{"formula": "gaseous Mg(OiPr)2⁻", "case": "doublet, anion of: diisopropoxomagnesium", "xc": "ωB97X-D3(BJ)", "centre-to-ligand Mg–O distance [Å]": 1.880, "bond angle ∠(O–Mg–O) [deg]": 122}